{"compound": "monoclinic HfO₂", "space_group": "P2₁/c, monoclinic", "system": "Zr substituting for Hf, charge 0", "method": "r²SCAN", "remark": "such values missed their lab check, which had only other elements; the frozen core may make Hf's shifts 10 to 20% too large", "initial-state Hf 4f binding-energy shift from the perfect crystal (one atom 3.3 Å from the defect's centre) [eV]": 0.00, "initial-state Hf 4f binding-energy shift from the perfect crystal (mean over 4 atoms 3.4 Å from the defect's centre) [eV]": 0.00, "initial-state Hf 4f binding-energy shift from the perfect crystal (one atom 3.5 Å from the defect's centre) [eV]": 0.00, "initial-state Hf 4f binding-energy shift from the perfect crystal (one atom 3.6 Å from the defect's centre) [eV]": 0.01, "initial-state Hf 4f binding-energy shift from the perfect crystal (one atom 4.0 Å from the defect's centre) [eV]": -0.01}